orthorhombic rhodium(III) phosphate (1 1 0) surface (Imma); r²SCAN (remark: may be polar); surface energy: 1.21 J/m²
monoclinic CaGe (1 0 1) surface (P2_1/c); r²SCAN; surface energy: 0.73 J/m²
tetragonal KNbTeO6 (1 1 1) surface (P4_1); r²SCAN; surface energy: 0.97 J/m²
rhombohedral La6Cu7Sb8 (3-2-12) surface (R3); r²SCAN; surface energy: 0.89 J/m²
tetragonal MgAl2Se4 (1 0 0) surface (I-4); r2SCAN+rVV10; surface energy: 0.73 J/m²
hexagonal RbNbSeS (11-22) surface (P6_3mc); r2SCAN+rVV10; surface energy: 0.79 J/m²
monoclinic NaPb2BiS4 (1 1 1) surface (P2/m); r2SCAN+rVV10; surface energy: 0.36 J/m²
monoclinic LuTi8O6 (1 0 1) surface (P2/m); r²SCAN; surface energy: 1.61 J/m²
monoclinic LiZn3InS5 (1 1 -2) surface (C2); r2SCAN+rVV10; surface energy: 0.66 J/m²
rhombohedral ZrRe2 (10-11) surface (R-3m); r²SCAN; surface energy: 2.88 J/m²
Li4ZnTeO6 (C2), (001) surface; r²SCAN; surface energy: 0.92 J/m²
NaPaO3 (R3c), (10-14) surface; r2SCAN+rVV10; surface energy: 1.27 J/m²
Fe13Ir3 (P4/mmm), (101) surface; r²SCAN; surface energy: 2.53 J/m²
cubic ScTa3N6 (1 1 1) surface (Ia-3); r²SCAN; surface energy: 1.30 J/m²
rhombohedral RbSc(CO3)2 (01-12) surface (R-3); r²SCAN; surface energy: 0.50 J/m²
trigonal Li2Rh3Sn (01-12) surface (P-3m1); r2SCAN+rVV10; surface energy: 1.74 J/m²
tetragonal lanthanum monoxide (0 0 1) surface (P4/nmm); r²SCAN; surface energy: 0.44 J/m²
tetragonal Ba3CaH2S3 (0 0 1) surface (P4/mmm); r²SCAN; surface energy: 0.37 J/m²
rhombohedral Hf3N (10-14) surface (R-3m); r²SCAN; surface energy: 1.79 J/m²
hexagonal Laves phase ZrOs2 (20-23) surface; r²SCAN; surface energy: 2.89 J/m²
cubic NaSr7Ge8O24 (2 1 1) surface (Pm-3m); r²SCAN; surface energy: 1.07 J/m²
orthorhombic Fe4AlB4 (1 2 1) surface (Immm); r²SCAN; surface energy: 2.18 J/m²
TiMo7N12 (Cm), (001) surface; GGA-PBEsol; surface energy: 1.73 J/m²
Rb2ZnCl4 (Pnma), (210) surface; r2SCAN+rVV10; surface energy: 0.23 J/m²
hexagonal PdSn (20-21) surface (P6_3/mmc); r²SCAN; surface energy: 0.97 J/m²
BeO (R3m), (11-20) surface; r²SCAN; surface energy: 1.62 J/m²
orthorhombic Ca3Sc8ThO16 (0 0 1) surface (Pmn2_1); r²SCAN; surface energy: 1.20 J/m²
Sc2Fe3Co (P63/mmc), (10-10) surface; r²SCAN; surface energy: 1.90 J/m²
rhombohedral Na12BiNb3O16 (13-41) surface (R3m); r²SCAN; surface energy: 0.77 J/m²
cubic PbMg7S8 (1 1 0) surface (F-43m); r²SCAN; surface energy: 0.46 J/m²
monoclinic CaYGaGeO6 (0 1 2) surface (Pc); r2SCAN+rVV10; surface energy: 1.63 J/m²
rhombohedral Ba4PtO6 (01-12) surface (R-3c); r²SCAN; surface energy: 0.90 J/m²